Crystal & Space group & Case & Method & Remark & Be 1s initial-state CLS vs. Be_Ga (q = -1) [eV] & Final-state component of the Be 1s CLS (vs. Be_Ga with q = -1) [eV] \\
\hline
wurtzite GaN & P63mc & Be on Ga's site next to P on N's site, charge -1, atom: Be with 3 N at 1.78 to 1.79 Å and 1 P at 2.08 Å, part of the defect & r2SCAN ΔSCF & such values missed their lab check, which had only other elements; functionals differ on Be's initial-state shifts & -0.31 & -0.25 \\